According to a calculation of effective masses (r2SCAN on HSE06's structure, without spin-orbit coupling), Cl4 Se3 Zn5 (C2/m) has a distance from the electrons' edge to the other spin's of 0.00 eV, an electrons' distance to the next band at their edge of 0.45 eV, a holes' least distance to the next band, among the states near their edge of 0.09 eV, a hole mass in the lightest direction of 0.27 mₑ, a distance from the holes' edge to the other spin's of 0.00 eV and a holes' distance to the next band at their edge of 0.13 eV.

According to a calculation of effective masses (r2SCAN on HSE06's structure, without spin-orbit coupling), rutile-type MgH$_2$ has a distance from the electrons' edge to the other spin's of 0.00 eV, an electrons' distance to the next band at their edge of 0.51 eV, a holes' least distance to the next band, among the states near their edge of 0.76 eV, a hole mass in the lightest direction of 0.99 mₑ, a hole mass in the heaviest direction of 6.64 mₑ and a distance from the holes' edge to the other spin's of 0.00 eV.

According to a calculation of effective masses (r2SCAN on HSE06's structure, without spin-orbit coupling), Ga1 N4 P1 Zn2 (Pmn2$_1$) has a distance from the electrons' edge to the other spin's of 0.00 eV, an electrons' distance to the next band at their edge of 1.88 eV, a holes' least distance to the next band, among the states near their edge of 0.27 eV, a hole mass in the lightest direction of 0.53 mₑ, a hole mass in the heaviest direction of 3.70 mₑ and a distance from the holes' edge to the other spin's of 0.00 eV.

According to a calculation of effective masses (r2SCAN on HSE06's structure, without spin-orbit coupling), Li2ZnGa2O5 (Cm) has a distance from the electrons' edge to the other spin's of 0.00 eV, an electrons' distance to the next band at their edge of 1.54 eV, a holes' least distance to the next band, among the states near their edge of 0.01 eV, a hole mass in the lightest direction of 1.23 mₑ, a distance from the holes' edge to the other spin's of 0.00 eV and a holes' distance to the next band at their edge of 0.08 eV.